| Formula | Space group | Case | Method | Remark | Result |
|---|---|---|---|---|---|
| Ti6Sn2O | Fm-3m, cubic | - | SevenNet-l3i5 (machine-learned potential) | doubtful: the cell is unstable against strain in DFT | bulk modulus 125 GPa |
| InAl3B4As8 | Cm | neutral As-on-B antisite (site 2 of 4), 48-atom cell, from the pure elements | DFT-r2SCAN | - | formation energy 0.74 eV |
| Ti8Co2PdSb4 | C2, monoclinic | Ta_Ti, 1 out of 16 | DFT-PBEsol | - | substitution energy 0.64 eV |
| MgCd3Po4 | I-42m, tetragonal | In_Mg, 1 out of 4 | r2SCANh | - | largest spin moment on one atom 0.042 μB |
| fergusonite yttrium niobate | C2/c, monoclinic | Rh_Nb, 1 out of 4 | DFT-HSE06 | - | theoretical gap between filled and empty levels 1.734 eV; net spin moment of the cell 2 μB; largest spin moment on one atom 0.940 μB |
| Pd2Te2SeS | P3m1, trigonal | free-standing 2D crystal, 1-layer | r2SCAN+D3(BJ) | - | density of states within about 0.2 eV of the Fermi level 0.355 states/eV per atom |
| α-cristobalite silica | P41212, tetragonal | neutral Si_i, 24-atom simulation cell | LAK | - | median energy of the optical transitions 12.24 eV |
| Ni3V2O8 | Cmce | Zr substituting for V, 1 in 4 | DFT-PBEsol | - | net spin moment of the cell 11 μB; largest spin moment on one atom 1.474 μB |
| In2GaAl4P7 | Imm2, orthorhombic | Tl_In, 1 out of 4 | DFT-r2SCAN | - | theoretical widest gap near the Fermi level 1.581 eV; theoretical gap between filled and empty levels 1.581 eV |
| (010) LaNi2Zn5 surface | Immm, orthorhombic | film thickness 7.2 Å | DFT-r2SCAN | - | mean distance to the nearest neighbour 2.473 Å; distance between the film's outermost nuclei 5.941 Å; shortest distance between two atoms 2.378 Å |
| Ti3Se | Pm-3n | - | optB88-vdW | - | volume 16.1 Å³ per atom |
| AgAuSn | F-43m | neutral Au-on-Sn antisite, 24-atom cell, from the pure elements | DFT-r2SCAN | - | formation energy 0.79 eV |
| MgRuNiGa | F-43m, cubic | neutral Mg_Ga, 32-atom cell, chemical potentials of the pure elements | DFT-r2SCAN | doubtful | formation energy 1.14 eV |
| NbRuP | Pnma | - | BEEF-vdW | doubtful: it includes the strain energy of another functional's geometry | formation energy -0.85 eV per atom |
| (101) Ti5ZnSb2 surface | I4/mcm, tetragonal | film thickness 4.6 Å | DFT (LDA) | - | density of states within about 0.2 eV of the Fermi level 1.378 states/eV per atom |
| (100) ScAu3 surface | Pmmn, orthorhombic | film thickness 9.6 Å | PET-OMat-S (machine-learned potential) | - | surface energy 0.96 J/m² |
| CaRhBi | Pnma | (100) surface, 3.6 Å film | PET-OMat-S (machine-learned potential) | - | surface energy 0.61 J/m² |
| Fe4AsP3Se4 | P1 | - | MACE-MPA-0 (machine-learned potential) | - | volume 14.7 Å³ per atom |
| MgRh2Si | Cmcm, orthorhombic | neutral V_Mg, 24-atom simulation cell | HISS | - | density of states within about 0.4 eV of the Fermi level 0.337 states/eV per atom |
| Ba6GaSb2 | P31m, trigonal | neutral Ga_i, 27-atom simulation cell | optPBE-vdW | - | density of states within about 0.4 eV of the Fermi level 0.766 states/eV per atom |
| YPt2Ge | Pnma | In substituting for Ge, 1 in 8 | HSEsol | - | density of states within about 0.4 eV of the Fermi level 0.266 states/eV per atom |
| (11-20) KAgF6 surface | R-3m, rhombohedral | film thickness 11.5 Å | DFT-r2SCAN | - | ionization potential 10.01 eV |
| Ag2Ga2S3Te | C2, monoclinic | Br_S (site 1 of 2), 1 out of 12 | vdW-DF3-opt2 | doubtful: it includes the strain energy of another functional's geometry | substitution energy 0.98 eV |
| (100) lanthanum diselenide surface | Immm, orthorhombic | film thickness 4.3 Å | SCAN | - | ionization potential 5.24 eV |